First-principles data

We ran r2SCAN on C6 Mo3 Si2 Ti1 (P3m1) (uniaxial [0001] strain of -1.5%) and found that its average DOS within approximately ±0.4 eV of the Fermi level is 0.422 states/eV per atom, its total energy per atom referenced to zero strain is 2.720 meV atom⁻¹ and its σ_uniaxial (tensile > 0) is -4.850 GPa.